Simulation summary

Mg3AlN3 (R3m) by r²SCANh → theoretical energy gap 3.3 eV
K2OsF6 (P-3m1, No. 164) by r²SCAN+rVV10 → theoretical Eg^dir 0.76 eV